DFT results

Within ωB97M-V//r2SCAN+rVV10, the reaction [C4H7O2]* + HfCp(NMe2)3 → NMe2* + [C4H7O2]Hf(C5H5)(NMe2)2 (HfCp(NMe2)3 = (cyclopentadienyl)tris(dimethylamido)hafnium) at a full inhibitor layer of butanoic acid (bound by nPrCOOH + OH* → C4H7O2* + H2O; 3.4 per nm²) on amorphous SiO2 surface with an OH density of 4.1 nm⁻² (cell footprint 1.45 nm²) (remark: not checked against measurements; from a constrained structure, not a true saddle; one patch of a glass that a learned potential made; the slab has a lower form) is found to have a transition-state energy relative to the separated reactants of 0.89 eV and an activation barrier from the adsorbed state of 1.86 eV. PtAg3 (Pm-3m) ((001) top surface, current in that plane and perpendicular to [100], single crystal with fully diffuse surfaces) was studied in r2SCAN + a Boltzmann size-effect model (remark: not checked against measurements; its bulk resistivity comes from a calculation that missed its lab check), where its electrical resistivity as a 5 nm thin film at 295 K equals 11.0 uOhm cm, its electrical resistivity as a 10 nm thin film at 295 K equals 7.11 uOhm cm and its electrical resistivity as a 20 nm thin film at 295 K equals 4.96 uOhm cm. A Cl atom (in Cl3Hf; bonded to Hf; accepting an H bond from O; one of 3 alike) of the adsorbed product of the step O-H* + HfCl4 → O-HfCl3* + HCl on OH-terminated MgO(111) with a bridging OH density of 13.1 nm⁻² (adsorbed at an areal density of 1.09/nm²) was studied in PBEsol ΔSCF on r2SCAN+rVV10 geometries (remark: not checked against measurements; the product may have lower forms), where its Cl 2p3/2 core-level shift with respect to Hf-bound Cl in gaseous HfCl4 equals -4.76 eV. Gd+Nb co-substituted HfO2 with the tetragonal P42/nmc structure (cation-site fractions: 12.5% Gd, 12.5% Nb) (zero external stress, random alloy modelled by one Hf24Gd4Nb4O64 SQS) was studied in r2SCAN+rVV10 (remark: not checked against measurements; the tetragonal cell is distorted, and is tetragonal only on average), where its K_VRH equals 203 GPa and its shear modulus G (VRH) equals 61 GPa. Within LAK on r2SCAN geometries, a Zn atom (neighbours O at 1.86, 1.87 and 2.05 Å; nearest metal Ga at 2.89 Å; 2.34 Å from the defect) at an O vacancy (charge +1; the missing O was bonded to 1 In, 1 Ga and 2 Zn; nearest metals In at 1.7 Å, Ga at 2.0 Å, Zn at 2.3 Å, Zn at 2.6 Å and Ga at 3.5 Å) in a-InGaZnO4 (cooling rate 3 K/ps) (remark: not checked against measurements; a learned potential made the glass; the isotropic part lacks core polarization; this form is never the stable one in HSE06) is found to have a zinc-67 isotropic hyperfine constant of -5.7 MHz, a ⁶⁷Zn hyperfine principal value (smallest in magnitude) of -3.3 MHz, an intermediate-magnitude principal value of the ⁶⁷Zn hyperfine tensor of -6.3 MHz and a ⁶⁷Zn hyperfine principal value (largest in magnitude) of -7.5 MHz. Within ωB97X-D3(BJ), an intermediate of the gas-phase ligand exchange Pt(CH3)3Cp + AlH3 → PtH(CH3)3 + AlH2Cp (S = 0, new bonds formed and old bonds not yet broken) is found to have an interatomic distance R(Pt-C) for the bond cleaved during the reaction of 2.63 Å, a Mayer bond order of the reaction's scissile Pt–C bond of 0.37, an interatomic distance R(Al-H) for the bond cleaved during the reaction of 1.79 Å, a Mayer bond order of the reaction's scissile Al–H bond of 0.47, a Pt–H distance (bond formed in the reaction) of 1.77 Å and a Pt–H Mayer BO (bond made in the reaction) of 0.42. the gas-phase ion-pair formation e⁻ + Al(NEtMe)3 → Al(NEtMe)2⁻ + NEtMe⁺ (rearranged) + e⁻ was studied in B2GP-PLYP-D3(BJ)//ωB97X-D3(BJ) (remark: not checked against measurements), where its thermochemical threshold at 0 K equals 8.01 eV. The band of the rock of SiH2 bonded to two Si (the higher in wavenumber of 2 such; one mode per cell) at the reacting site before the step H* + H* → H2(g) (with both atoms from the first of two neighbouring top atoms that aren't dimerised (SiH-H and SiH-H); each site atom also has an outer H) on H-covered Si(001)-2×1 (2.4 nm² cell) was studied in rev-vdW-DF2 (remark: less sure, as it couples to atoms that were held), where its harmonic vibrational wavenumber ν̃ equals 413 cm⁻¹.